PbCaTiSnO6 (I-4)
functional: revPBE
calculated min. direct gap: 2.436 eV

InGaAs2 (P3m1)
functional: DFT-r2SCAN
remark: doubtful: so small a gap may close between the k-points
calculated bandgap: 0.07 eV
expt.: Ga0.5In0.5As (alloy): band gap 0.8 eV (polycrystal, 100 K, direct, n = 5e16 to 2.5e18 cm-3, photoconductivity)

BaSr2Ti3O9 (Cmmm)
functional: rigid-ion Morse (force field)
modulus of rigidity (Hill average): 92.17 GPa
VRH-averaged elastic modulus E: 233.4 GPa

ScInAlN3 (Imm2), -1% uniaxial strain along [100]
functional: DFT-PBE
calculated min. direct gap: 1.887 eV